Simulation summary

Formula	Space group	Case	Functional	Remark	ΔE_sub [eV]
AgZnPS₄	I4̄	As substitutional on P (As_P), 1 in 5	PBEsol	-	1.0
NbMo7	R-3m	Sc substituting for Nb, 1 in 4	PET-OMAD-S (machine-learned potential)	-	0.4
trirutile MgBi₂O₆	-	Fe substitutional on Bi (Fe_Bi), 1 in 8	PBEsol	-	0.4
ZrTa3C4	Pmmm	Ti substituting for Zr, 1 in 4	HSE06	doubtful: it includes the strain energy of another functional's geometry	-0.1
Ni₅Al₂Ge	C2/m	Ga substitutional on Ge (Ga_Ge), 1 in 4	r2SCAN+rVV10	doubtful: it includes the strain energy of another functional's geometry	-0.3
Ti₃TaGa₂N₂	P3m1	Mn substitutional on Ti (Mn_Ti) (site 2 of 3), 1 in 12	HSE06	-	2.1
hexagonal ZnSe	-	Ta substitutional on Zn (Ta_Zn), 1 in 24	LDA	doubtful: it includes the strain energy of another functional's geometry	3.9
Sc₂Al	P6₃/mmc	Ga substitutional on Al (Ga_Al), 1 in 12	SCAN	doubtful: it includes the strain energy of another functional's geometry	-0.5
Nb₂MoRu	Fm3̄m	Fe substitutional on Mo (Fe_Mo), 1 in 8	r2SCAN+rVV10	-	0.6
Zr₄TiNbN₆	P3m1	O substitutional on N (O_N) (site 2 of 6), 1 in 24	PBEsol	doubtful: the cell isn't fully relaxed	-1.4
Y₃Zn₂Ga₄	C2/m	In substitutional on Ga (In_Ga) (next to 2 Ga and 1 Zn), 1 in 12	SevenNet-0 (machine-learned potential)	-	0.4
delafossite PdCoO2	R-3m	Hf substituting for Co, 1 in 7	r2SCAN+rVV10	-	-4.7